When the CsPbAs(010) surface in R3m, No. 160 (film thickness 6.5 Å) is calculated with DFT (LDA), the calculated smallest direct gap is 0.648 eV.